DFT results

1. W2Mo2S5Te3 (P3m1, #156): HISS calculated largest gap near E_F 0.272 eV, calculated energy gap between occupied and unoccupied states 0.272 eV
2. ordered Mg0.25Hg0.75Te (R3m, #160), Cd-for-Hg substitution (site 2 of 3), 16.7% Cd: HSE calculated largest gap near E_F 0.537 eV, calculated energy gap between occupied and unoccupied states 0.537 eV